According to r2SCAN molecular dynamics, one impact of a neutral 25 eV Ar atom on β-Si3N4(0001) with 6.0 OH and 6.0 NH per nm² (incident along the normal, aimed at a point 0.1 Å from the highest Si atom, on a line that passes 0.96 Å from O 1.2 Å above the top and 1.84 Å from H 1.1 Å above the top, slab at 0 K, depths below the host's highest atom, negative above it) (remark: one trajectory, not a mean) has an instantaneous penetration depth of the projectile at 38.8 fs of -1.28 angstrom, an instantaneous penetration depth of the projectile at 61.3 fs of -1.44 angstrom, an instantaneous penetration depth of the projectile at 79.3 fs of -2.04 angstrom, an instantaneous penetration depth of the projectile at 94.2 fs of -2.65 angstrom, an instantaneous penetration depth of the projectile at 107.4 fs of -3.23 angstrom and an instantaneous penetration depth of the projectile at 120.9 fs of -3.85 angstrom. At the r2SCAN molecular dynamics level, one impact of a neutral 50 eV Ar atom on clean Si(100)-p(2×2) with buckled dimers (incident at 55° from the normal, on a line that passes 1.52 Å from Si 0.7 Å below the top and 1.34 Å from Si 1.4 Å below the top, slab at 0 K, depths below the host's highest atom, negative above it) (remark: one trajectory, not a mean) shows an instantaneous penetration depth of the projectile at 290.8 fs of -3.38 angstrom.